Computed values

TiRu4Al3 [P4/mmm]; DFT-LDA; electronic density of states near the Fermi level (within about 0.2 eV) 0.708 states/eV per atom